According to r2SCAN+U+rVV10, Co<sub>2</sub>K<sub>3</sub>Br<sub>8</sub> (space group No. 166) has a maximum spin moment within an atomic sphere of 2.49 μ_B.